Calculated properties

| Compound | Space group | System | Method | Remark | Result |
|---|---|---|---|---|---|
| rhombohedral tetraaluminium tricarbide | - | (0001) plane strained biaxially by -1.6% | GLLB-SC | - | harmonic mean of the directional hole effective masses 0.768 m_0 |
| yttrium scandium fluoride YSc2F9 | Cmmm | - | PBEsol | doubtful | harmonic mean of the directional hole effective masses 5.933 m_0 |
| elemental sulfur | P3221 | under 3 GPa pressure | SCAN | - | harmonic mean of the directional hole effective masses 0.535 m_0 |
| Zr3N2O3 | Cmc21 | (001) plane strained biaxially by -2.25% | PBE | - | harmonic mean of the directional hole effective masses 1.618 m_0; E_strain 17.01 meV per atom; mean biaxial stress (tension positive) -8.268 GPa |
| Mg3Zn5O8 | P3m1 | - | PBEsol | - | harmonic mean of the directional hole effective masses 0.772 m_0 |
| MoSSe | P-6m2 | - | GLLB-SC | - | harmonic mean of the directional hole effective masses 0.804 m_0 |
| InB7N8 | Cmm2 | under 8 GPa pressure | LDA | doubtful | harmonic mean of the directional hole effective masses 0.705 m_0 |
| Li2CdSnS4 | Pmn21 | +3% biaxial strain in the (010) plane, other dimensions held | r2SCAN | - | harmonic mean of the directional hole effective masses 0.763 m_0; E_strain 11.51 meV per atom; mean biaxial stress (tension positive) 2.674 GPa |
| Cs2Cd2Cl3I3 | P-4m2 | - | PBEsol | doubtful: the gap is so narrow that the bands may be inverted | harmonic mean of the directional hole effective masses 0.615 m_0 |
| tin(IV) oxide | P6222 | fixed TiO2 cell | PBE | doubtful | harmonic mean of the directional hole effective masses 5.391 m_0 |
| cubic KPbCl3 | - | - | optB88-vdW | - | harmonic mean of the directional hole effective masses 0.206 m_0; Hill-averaged shear modulus G_H 8.77 GPa; isotropic Young's modulus in the Voigt–Reuss–Hill (VRH) scheme 23.55 GPa; elastic stiffness coefficient c11 61.33 GPa; elastic stiffness coefficient c12 6.91 GPa |
| Cd2ZnTe3 | Cm | Cm order | PBEsol | - | harmonic mean of the directional hole effective masses 0.155 m_0; relative energy vs. Imm2 ordering 4.638 meV per atom |
| Cs2LiVS4 | Fddd | - | PBEsol | - | harmonic mean of the directional hole effective masses 2.058 m_0 |
| GaAl2BN4 | P3m1 | - | PBE | - | harmonic mean of the directional hole effective masses 0.781 m_0 |
| scandium gallium aluminum oxide Sc2GaAlO6 | P-6m2 | - | PBEsol | - | harmonic mean of the directional hole effective masses 1.119 m_0; Hill-averaged shear modulus G_H 94.69 GPa; isotropic Young's modulus in the Voigt–Reuss–Hill (VRH) scheme 245.4 GPa; elastic stiffness coefficient c11 316.5 GPa; elastic stiffness coefficient c12 152.7 GPa |
| Mg2Cd3Zn3O8 | P3m1 | -1.2% biaxial strain in the (11-20) plane | PBEsol | doubtful: the gap is so narrow that the bands may be inverted | harmonic mean of the directional hole effective masses 0.588 m_0 |
| ditin trioxide | P21/c | - | r2SCAN | - | harmonic mean of the directional hole effective masses 1.440 m_0 |
| Ga3P2As | Cc | (001) plane strained biaxially by -3% | PBE | - | harmonic mean of the directional hole effective masses 0.173 m_0; E_strain 22.52 meV per atom; mean biaxial stress (tension positive) -5.683 GPa |
| Mg2HfGeO6 | R3 | - | vdW-DF-cx | doubtful | harmonic mean of the directional hole effective masses 1.711 m_0 |
| ScSbTe3 | - | 2D form | WC | - | harmonic mean of the directional hole effective masses 0.307 m_0 |
| double perovskite MgPb2TeO6 | Fm-3m | - | TPSS | doubtful | harmonic mean of the directional hole effective masses 0.925 m_0 |
| WMoS2Se2 | P3m1 | ε_[11-20] = -2%, uniaxial | PBE+D3(BJ) | - | harmonic mean of the directional hole effective masses 1.087 m_0; E_strain 5.131 meV per atom; uniaxial stress (tension positive) -4.464 GPa |
| ordered Sc0.75Al0.25N | Pm | - | PBE | - | harmonic mean of the directional hole effective masses 0.415 m_0 |
| BaSrTi2O6 | P4/mmm | +3% biaxial strain in the (001) plane | PBEsol | doubtful | harmonic mean of the directional hole effective masses 1.174 m_0 |
| Mg3PH3 | Pm-3m | - | WC | - | harmonic mean of the directional hole effective masses 0.708 m_0 |
| Zn3S2Se | P3m1 | (11-20) plane strained biaxially by +1.2% | LDA | - | harmonic mean of the directional hole effective masses 0.287 m_0 |
| Hf2Sn2S7Se | Cm | - | r2SCAN | doubtful | harmonic mean of the directional hole effective masses 0.715 m_0 |
| HfSiC2 | P63mc | -0.8% biaxial strain in the (0001) plane | optB88-vdW | - | harmonic mean of the directional hole effective masses 0.340 m_0 |
| lead zirconate titanate 50/50 | P4/mmm | under 2.5 GPa pressure | PBEsol | - | harmonic mean of the directional hole effective masses 0.426 m_0 |
| lithium tantalum niobium oxide Li2TaNbO6 | R-3 | (0001) biaxial strain, ε_∥ = +1.6%, ε_⊥ = 0 | PBEsol | - | harmonic mean of the directional hole effective masses 1.812 m_0; E_strain 4.504 meV per atom; mean biaxial stress (tension positive) 4.737 GPa |
| lanthanum orthotantalate | P-4m2 | - | revPBE | - | harmonic mean of the directional hole effective masses 4.756 m_0 |
| ordered Ga0.5Al0.5Sb | F-43m | - | LDA | doubtful: the gap is so narrow that the bands may be inverted | harmonic mean of the directional hole effective masses 0.072 m_0 |